With SevenNet-0 (machine-learned potential), we obtain for Fe5Ge (P-3m1) (remark: without LO-TO splitting) a highest-frequency Γ mode without LO–TO splitting of 234 cm⁻¹.
With r2SCAN+SOC, we obtain for the (11-20) surface of MgZrO3 (R-3) (5.3 Å film) an ionisation energy of 7.0 eV.
With r²SCAN, we obtain for tetragonal MnFe2Ni (I4/mmm) (remark: doubtful: it relaxed to a cell whose proportions differ from the given one's by over 8%) a density of states N(E) averaged over approximately E_F ± 0.4 eV of 0.752 states/eV per atom, a spin polarisation in the vicinity of the Fermi level of -50.92 % and a largest local magnetic moment (spin contribution) of 3.539 μ_B.
Calculations on a substitutional In impurity at the Y site in rhombohedral Y2C3N6 (R-3c) (1 out of 8) with PET-OMat-S (machine-learned potential) yield a substitution energy E_sub of 5.0 eV.
With PET-OMat-S (machine-learned potential), we obtain for orthorhombic AuCu4 (Immm) (remark: without LO-TO splitting) a highest-frequency Γ mode without LO–TO splitting of 221 cm⁻¹.
Calculations on orthorhombic Mg11CrSi12O36 (Imm2) with PBEsol yield a largest local magnetic moment (spin contribution) of 3.204 μ_B.
With r2SCAN+SOC, we obtain for a neutral Mg-on-Ga antisite in Mg3Y3PdGa2 (P31m) (27-atom cell) a density of states N(E) averaged over approximately E_F ± 0.4 eV of 0.686 states/eV per atom.
With SOGGA, we obtain for orthorhombic Mn2CoAl2B2 (Cmmm) a density of states N(E) averaged over approximately E_F ± 0.4 eV of 0.559 states/eV per atom, a spin polarisation in the vicinity of the Fermi level of 16.18 % and a largest local magnetic moment (spin contribution) of 0.350 μ_B.
Calculations on orthorhombic ordered Cd0.4Hg0.6Te(100) (Imm2) (slab thickness = 6.9 Å) with HSE06 yield a mean nearest-neighbour distance of 2.788 Å, a distance between the top and bottom atomic planes of the slab of 5.029 Å and a shortest interatomic distance d_min of 2.766 Å.
Calculations on a substitutional N impurity at the C site (site 1 of 2) in monoclinic Nb2TiC3 (C2/m) (1 out of 18) with HSE06 yield a substitution energy E_sub of -1.2 eV.
With HSE06, we obtain for a substitutional Re impurity at the Ti site in hexagonal titanium(II) sulfide (P-6m2) (1 out of 18) a density of states N(E) averaged over approximately E_F ± 0.4 eV of 0.272 states/eV per atom.
With PBEsol, we obtain for a substitutional In impurity at the Cu site (site 2 of 3) in gamma-copper(II) molybdate (P-1) (1 out of 6) (remark: doubtful: two programs disagree under PBEsol) a cell spin magnetic moment of 2 μ_B.
Calculations on hexagonal WNiP (P-62m) with r²SCAN yield a formation energy of -0.4 eV/atom.
Calculations on tetragonal Ba2IrCuO6 (I4/m) with N12 (remark: doubtful: it includes the strain energy of another functional's geometry) yield a formation energy of -1.5 eV/atom.
Calculations on monoclinic Cs3RbAu2P2 (Pm) with HSE06 yield a lattice parameter a of 6.544 Å, a b-axis length of 6.725 Å, a c lattice constant of 6.728 Å, a mass per unit volume of 5.594 g cm⁻³, a mean nearest-neighbour distance of 3.009 Å and an average distance from Rb to its 15 nearest neighbors of 3.954 Å.
With MACE-MPA-0 (machine-learned potential), we obtain for rhombohedral Zr6RuIn(10-10) (R-3) (slab thickness = 11.7 Å) a specific surface energy of 1.6 J/m².
Calculations on MgGa2S2Te2 (P1) with GLLB-SC yield a conduction-band effective mass of 0.26 m_0.
Calculations on a substitutional In impurity at the Ga site in monoclinic BaMnGa2Ge (P2/m) (1 out of 12) with r2SCAN+SOC yield a density of states N(E) averaged over approximately E_F ± 0.4 eV of 0.375 states/eV per atom.
Calculations on orthorhombic BaSrSi (Pnma) with BLYP yield a K_0 of 25 GPa.
With HSEsol, we obtain for Fe3Al2Ge (P63/mmc) a density of states N(E) averaged over approximately E_F ± 0.4 eV of 0.359 states/eV per atom, a spin polarisation in the vicinity of the Fermi level of -36.48 % and a largest local magnetic moment (spin contribution) of 2.542 μ_B.
Calculations on Pd substituting for Mg in wurtzite MgTe (P63mc) (1 in 36) with r2SCAN+D3(BJ)-ATM yield a cell spin magnetic moment of 2 μ_B and a largest local magnetic moment (spin contribution) of 0.776 μ_B.
Calculations on a substitutional Sn impurity at the Mg site (next to 6 Mg and 8 Sc) in orthorhombic Mg5Sc6Al (Cmmm) (1 out of 15) with HSE06 yield a density of states N(E) averaged over approximately E_F ± 0.4 eV of 0.657 states/eV per atom.
Calculations on the (10-10) surface of CaCd2 (P63/mmc) (15.4 Å film) with r2SCAN+SOC yield a WF of 3.2 eV.
Calculations on a neutral Cu vacancy defect (next to 1 Co and 5 Cu) in monoclinic TaNbCo2Cu2 (Cm) (simulation box of 36 atoms) with r²SCAN yield an average outward movement of the atoms coordinating the defect site of -0.122 Å and a maximum host-atom displacement of 0.207 Å.